First-principles data

WC predicts that CsScC₂S₆ (space group R3̄) (remark: doubtful: it includes the strain energy of another functional's geometry) has a ΔH$_{f}$ of -0.52 eV atom⁻¹.
DFT (r2SCAN) predicts that YPdAlSi2 (space group I-4m2) has a volume of 17.0 Å^3/atom.
SevenNet-l3i5 (machine-learned potential) predicts that YGeBi (space group Cmcm) (remark: without LO-TO splitting) has an ω$_{max}$(Γ) of 146 1/cm.
DFT (r2SCAN) predicts that CeNiO$_{3}$ (space group R$\bar{3}$c) has a magnetization M of 0.40 μB/atom.